Within RPBE on rescaled r2SCAN geometries, the V_Ti–F complex in TiC (titanium monocarbide) (#225) (remark: not checked against measurements; the lone vacancy reconstructs, with host C displaced off the lattice sites) is found to have a log10 of the vacancy-to-host-atom ratio at which half of the fluorine is trapped at 100 °C of -44.3, a log10 of the vacancy-to-host-atom ratio at which half of the fluorine is trapped at 400 °C of -24.4 and a log10 of the vacancy-to-host-atom ratio at which half of the fluorine is trapped at 800 °C of -15.2.

Within r2SCAN+rVV10 on rescaled r2SCAN geometries, the V_N–F complex in Ta5N6 (#193) (remark: not checked against measurements; the real crystal is probably full of vacancies, unlike this ideal one) is found to have a log10 of the vacancy-to-host-atom ratio at which half of the fluorine is trapped at 100 °C of -37.3, a log10 of the vacancy-to-host-atom ratio at which half of the fluorine is trapped at 400 °C of -21.0 and a log10 of the vacancy-to-host-atom ratio at which half of the fluorine is trapped at 800 °C of -13.4.

Within PBEsol on rescaled r2SCAN geometries, F trapped at a vacancy of Ti in Ti2AlN (P63/mmc) (remark: not checked against measurements) is found to have a log10 of the vacancy-to-host-atom ratio at which half of the fluorine is trapped at 100 °C of -13.0, a log10 of the vacancy-to-host-atom ratio at which half of the fluorine is trapped at 400 °C of -7.5 and a log10 of the vacancy-to-host-atom ratio at which half of the fluorine is trapped at 800 °C of -4.9.